At the B2GP-PLYP-D3(BJ)//ωB97X-D3(BJ) level, dissociative electron capture by gaseous GaH(OH)₂ to give Ga(OH)₂ + H⁻ (remark: not checked against measurements) shows a 0 K thermochemical limit for the reaction of 2.81 eV.